Simulation summary

LaKSi4 [Pmmm] was studied in DFT (PBEsol), where its density of states within about 0.2 eV of the Fermi level equals 0.469 states/eV per atom.
WZrN2 [R-3m] was studied in DFT (PBEsol), where its density of states within about 0.2 eV of the Fermi level equals 0.473 states/eV per atom and its mean Fermi velocity equals 6.087 10⁵ m/s.
Within DFT (PBEsol), Sn2Ga [Fm-3m] (same cell size and shape as AgSn2) (remark: doubtful) is found to have a density of states within about 0.2 eV of the Fermi level of 0.637 states/eV per atom and a mean Fermi velocity of 10.04 10⁵ m/s.
CuSr2O3 [Immm] (ε_[010] = +1.5%, uniaxial) was studied in PBEsol+U, where its density of states within about 0.2 eV of the Fermi level equals 0.119 states/eV per atom.